Calculated properties

| crystal | space group | case | method | remark | result |
|---|---|---|---|---|---|
| WO$_{3}$ | P2$_{1}$/c | W-site Pt | DD-RSH-CAM | spin-orbit coupling matters here, and is left out; less sure for a partly filled d or f shell | transition level above valence band (-1/-2) 2.37 eV; transition level below conduction band (-1/-2) 1.49 eV; transition level above valence band (-2/-3) 3.12 eV; transition level below conduction band (-2/-3) 0.74 eV |
| 4H-SiC | P6$_{3}$mc | C-site O next to a C-site vacancy, C_h–C_k site pair, M(q = +2) = 0 μ_B, M(q = +1) = 1 μ_B | HSE06 | - | transition level above valence band (+2/+1) 1.29 eV; transition level below conduction band (+2/+1) 1.85 eV |